At the r2SCAN+U+rVV10 level, TiCl<sub>3</sub> [C2/c, monoclinic] shows a Ti–Cl nearest-neighbor distance of 2.38 Å.